Simulation summary

DFT (r2SCAN) gives Pt2SnSe3 [P-3m1] an EFG tensor eigenvalue Vzz for Sn of -6.02 ×10²¹ V/m², an EFG asymmetry parameter η at the Sn site of 0.00, an EFG tensor eigenvalue Vzz for Se of -6.49 ×10²¹ V/m² and an EFG asymmetry parameter η at the Se site of 0.99.

r2SCAN shifted to the HSE06 gap gives monoclinic TiPO4F [C2/c, no. 15] a lowest photon energy with direct absorption coefficient α_dir ≥ 1 μm⁻¹ of 4.48 eV, a computed energy difference ΔE (absorption onset minus band gap) of 0.18 eV, a lowest photon energy with direct absorption coefficient α_dir ≥ 10 μm⁻¹ of 4.61 eV, a direct-transition absorption coefficient α(589 nm) of 0.00 per μm and a limiting efficiency of a 0.5-micrometre-thick solar cell based on the direct absorption spectrum of 0.0 %.